Calculated properties

At the DFT-PBEsol level, monoclinic ordered Rb0.4Li0.6I in C2/m shows a mass per unit volume of 3.910 g/cm³, an avg. NN distance rNN of 2.934 Å, a unit-cell parameter a of 15.82 Å, a unit cell dimension b of 4.588 Å, a unit-cell parameter c of 10.80 Å and a β (conventional cell) of 116.4 degrees. According to DFT-r2SCAN, Sr2Mg2HfScAu4 in C222 (on the lattice of Sr2Mg2HfScPt4) has an avg. NN distance rNN of 2.827 Å and a mean distance between the gold site and the 5 closest atoms of 2.706 Å. At the DFT (LDA) level, tetragonal CoPRh in P4/nmm shows a mean density of states in a window of roughly ±0.2 eV centred on EF of 0.766 states/eV per atom. At the DFT-PBEsol level, monoclinic K2Ti2O5 (potassium dititanate) in C2/m shows a lowest zone-center optical phonon frequency (negative if imaginary) of -30.28 cm-1, an ε∞ (isotropic average) of 3.594 and a static refractive index n(0) averaged over directions of 1.896.